Crystal	Space group	Case	Theory	Remark	Result	expt.
chalcopyrite zinc germanium arsenide	-	-	G0W0 with spin-orbit coupling	-	theoretical band gap 1.05 eV	band gap 1.15 eV (chalcopyrite, at Γ)
La3BiO2Se	R3m	(01-18) surface plane	r2SCAN+rVV10	may be polar	surface energy 0.78 J/m2	-
Na4GaAlTa2O10	Pmc21	(001) surface plane	r2SCAN	-	surface energy 1.44 J/m2	-
zirconium diselenide (ZrSe2)	R-3m	-	r2SCAN+rVV10	-	density 5.23 g/cm³; energy above competing phases 10 meV/atom; cohesive energy 5.35 eV/atom	ZrSe2 (P-3m1): density 5.47 g/cm³, cohesive energy 5.09 eV per atom (heats of formation)
Zr2NbC3	P63/mmc	-	r2SCAN	-	bulk modulus 255 GPa	-
MoB2S4	P-3m1	-	r2SCAN+rVV10	-	magnetic moment 0.00 μB/atom	-
Ti4B4CO	R3m	-	r2SCAN	-	formation energy -1.43 eV/atom	-
Ge2Sb2Te2S3	P-3m1	-	HSE06+D3	-	formation energy -0.17 eV/atom	-
GaAl2As3	P3m1	-	r2SCAN	-	shear modulus 46 GPa; Young's modulus 114 GPa	-
LiYMgWN4	I-4	-	r2SCAN	-	magnetic moment 0.00 μB/atom	-
Fe2Rh	I4/mmm	(101) surface plane	r2SCAN	-	work function 4.11 eV	-
CdGa4As4S	R3m	-	TASK	-	theoretical band gap 1.48 eV	-
RbZnBrCl2	Pnma	-	r2SCAN	-	volume 30.4 Å³/atom	-
Cs4Pb3Ge	P-43n	temperature: 300	r2SCAN+rVV10	-	lattice thermal conductivity in its best direction at 300 K by the Boltzmann equation in r2SCAN 0.23 W/(m K); mean lattice thermal conductivity with one isotope of each element at 300 K by the Boltzmann equation in r2SCAN 0.23 W/(m K); share of the heat-carrying phonons' scattering that is by four-phonon collisions at 300 K by the Boltzmann equation in r2SCAN 8.8 %; free path beyond which half of the heat is carried at 300 K by the Boltzmann equation in r2SCAN 26.6 nm; lattice thermal conductivity along a at 300 K by the Boltzmann equation in r2SCAN 0.23 W/(m K); lattice thermal conductivity along b at 300 K by the Boltzmann equation in r2SCAN 0.23 W/(m K)	-
Y3O	R-3c	-	r2SCAN	-	magnetic moment 0.00 μB/atom	-
CuGaGe2P4	I-42m	(213) surface plane	r2SCAN	may be polar	surface energy 1.01 J/m2	-
GaCr12N6	R-3	no spin	r2SCAN	-	formation energy -0.19 eV/atom	-
Eu2FeH6	Fm-3m	-	Boltzmann equation in r2SCAN	-	share of the lattice thermal conductivity that is tunnelling between modes at 300 K by the Boltzmann equation in r2SCAN 1.00 %; ratio of the best direction's lattice thermal conductivity to the worst's at 300 K by the Boltzmann equation in r2SCAN 1.00; mean width of the phonons, as a share of their frequency, in r2SCAN at 300 K 2.3 %	-
Sc2GeN	P63/mmc	(21-30) surface plane	r2SCAN	-	surface energy 1.52 J/m2	-
HfTaN	P3m1	-	PBEsol	-	shear modulus 130 GPa; Young's modulus 332 GPa	-
Cu4Si3O8	R-3m	-	r2SCAN+U	-	formation energy -1.89 eV/atom	-
CaLa(O2)2F	Cm	-	r2SCAN	-	volume 13.2 Å³/atom	-
ordered Mg0.2Hg0.8Se	I-4m2	-	r2SCAN+rVV10	-	shear modulus 13 GPa; Young's modulus 36 GPa	-
InSn2Cl5	I4/mcm	-	r2SCAN+rVV10	-	theoretical band gap 2.94 eV	-